Task: estimate the hybrid DFT (HSE06) result for a Li-on-Hg substitution (LiHg) (next to 4 Te) in ZnHg2STe2 [P3m1] (substituted fraction x = 1/8).
Answer: calculated maximum bandgap in the neighbourhood of the Fermi energy 0.235 eV and calculated gap between the highest occupied and lowest unoccupied levels 0.000 eV

Task: estimate the DFT (PBEsol) result for a (001)-oriented surface of LaIrAl2 intermetallic [Cmcm] (thickness t = 3.7 Å).
Answer: work function φ 3.6 eV

Q: What does r2SCAN+D3(BJ)-ATM+SOC give for a two-dimensional crystal of W2S3Te [Cm] (3-layer) (remark: doubtful)?
A: The work function φ is 5.8 eV.

Task: estimate the hybrid DFT (HSE06) result for Ba5Zn3Cd3 [P-6m2] (remark: doubtful: it includes the strain energy of another functional's geometry).
Answer: mixing energy relative to Ba5Zn6 and Ba5Cd6 in the P-6m2 structure -5.315 meV/atom